At the harmonic transition-state theory on optB88-vdW//rev-vdW-DF2 level, the elementary step CH3OH* → CH2OH* + H* on O-covered Mo(110) with 8.0 preadsorbed O atoms per nm² (1.12 nm² cell) (remark: the same calculation in rev-vdW-DF2 missed its lab check on clean surfaces' barriers) shows a log10 of the rate constant of the forward reaction in s⁻¹ at 200 °C of 0.3, a log10 of the rate constant of the forward reaction in s⁻¹ at 300 °C of 2.4, a log10 of the rate constant of the forward reaction in s⁻¹ at 400 °C of 3.8 and a log₁₀(k_−1/s⁻¹), reverse step, per site with θ = 1 for each reacting adsorbate, T = 300 °C of 3.1.
At the r2SCAN level, the point defect Cd_Nb in cubic Nb in Im-3m, cubic shows a Cd Bader charge of -0.80 e, a μ(Cd) of 0 μB and a shortest cadmium-niobium distance of 2.95 Å.
According to r2SCAN ΔSCF, the In_Hf–Si_Hf complex in monoclinic HfO2 in P2_1/c, monoclinic (charge -1, atom: Si with 4 O at 1.63 to 1.71 Å, part of the defect) (remark: such values missed their lab check; the frozen core may make Si's shifts 10 to 20% too large) has a Si 2p core-level shift with respect to Si_Hf in the 0 charge state of -0.31 eV, an initial-state Si 2p binding-energy shift with respect to the Si_Hf defect with charge 0 of -0.33 eV and a final-state contribution to the Si 2p core-level shift relative to Si on the Hf site in charge state 0 of 0.02 eV.
According to r2SCAN, In migration by the interstitial mechanism in TaN in P-6m2 (remark: not checked against measurements) has a migration barrier within the (001) plane of 3.82 eV, an upper bound on the migration barrier for three-dimensional diffusion of 3.91 eV, a formation energy of the highest transition state for In migration, referenced to bulk In of 19.37 eV, a ΔE (true interstitial − most stable form, on a host atom's site) of 0.54 eV and a direct interstitial hopping barrier (no intermediate substitutional configuration) of 3.27 eV.
At the LC-ωPBE-D3(BJ)/SMD//B3LYP-D4 level, aqueous-phase Ge–O bond scission in the cluster model Ge(GeH3)(OH)2–OGeH3 of native GeOx, etchant OH⁻ (3 further explicit waters, etchant at 1 mol/L, associative path) (remark: this method missed its lab check) shows a largest free energy barrier at 25 °C measured from the reactants or any preceding minimum of 40.1 kJ mol⁻¹ and a log10 of the reaction rate per bond in 1/s from the Eyring equation at 25 °C with 1 M etchant of 5.8.
At the r2SCAN on r2SCAN+rVV10 geometries level, the reaction Ta-N + NH3 → Ta-NH2 + H-N of one molecule with one Ta-N bond in amorphous-phase Ta3N5 (at one 2.2 Å bond picked for a low transition state and for a low product, with the attacked Ta bonded to 6 N, and the leaving N to 3 Ta at angles of 94° and 172° to the bond) (remark: the same calculation in r2SCAN+rVV10 missed its lab check on reaction energies; a learned potential made the glass; other bonds change too; the search is unsure in glasses with a metal; the attacked bond doesn't fully break) shows an E(product) − E(empty glass) − E(free molecule) of -0.29 eV.
At the r2SCAN+rVV10//rev-vdW-DF2 level, RhH(CO)4 adsorbed on Rh(111) precovered with 6.0 CO per nm² (1.01 nm² cell) (remark: the same calculation in rev-vdW-DF2 missed its lab check on clean surfaces; a ligand is bound by another atom than usual; an adsorbed state may be short-lived; it may split as it lands; the slab's lower magnetic state isn't used) shows an Ead (negative = bound) of -3.94 eV.
According to optB88-vdW//rev-vdW-DF2, the reaction CH4* → CH3* + H* on Al/Co-terminated CoAl(110) precovered with 6.6 Al(CH3) per nm² (0.91 nm² cell) (remark: not checked against measurements; the layer rearranges into a higher form than its reference, and a lower one may exist) has a surface reaction energy ΔE, each adsorbate in its own cell of 0.88 eV.
At the HSE06-D3(BJ)//r2SCAN+rVV10 level, the ligand transfer F* + AlCl(CH3)2 → Cl* + AlF(CH3)2, which hands Cl to a top Zr atom (originally bonded to 5 F and 3 O; already with 1 Cl in place of as many F) on fluorinated (-111) surface of monoclinic ZrO2 with 18.0 F atoms per nm² (1.33 nm² cell) (remark: not checked against measurements; the ligand ends on another atom; the starting surface has a lower form; the surface is metastable, as it has a lower form) shows a reaction energy from the separated reactants to the separated products of -0.03 eV and an energy of the desorbed gaseous product relative to its adsorbed state of 0.96 eV.
According to HSE06-D3(BJ)//r2SCAN+rVV10 with a ωB97M-V cluster correction, the etch step (*N)Si(OH)3 + H2O(g) → *NH + Si(OH)4(g) (H2O breaking the last Si-N back bond; once the site has reacted with 2 H2O) on amorphous Si3N4 with 4.3 NH2 and 4.3 NH per nm² (at the Si that starts bonded to O at 1.62, O at 1.64, O at 1.64 and N at 1.75 Å, whose 1.75 Å bond breaks, 1.16 nm² cell) (remark: not checked against measurements; one patch of a glass that a learned potential made; one site of one small amorphous model; the surface is metastable, as it has a lower form) has an initial-state adsorption energy Ead (negative for binding) of -0.56 eV.
At the optB88-vdW//rev-vdW-DF2 level, *CHN(CH)CH2CH2N → *CHN(CH)CH2CHN + *H on the Co/Si-terminated CoSi2(110) facet (remark: not checked against measurements) shows a surface reaction energy ΔE, each adsorbate in its own cell of 0.98 eV.
According to r2SCAN-D4//ωB97X-D3(BJ), the product complex of the gas-phase ligand exchange Al(CH3)2Cl + Al(N(CH3)2)3 → Al(N(CH3)2)(CH3)Cl + Al(N(CH3)2)2(CH3) (singlet) (remark: not checked against measurements) has a H − H(separated reactants) at 298 K of -248.2 kJ mol⁻¹.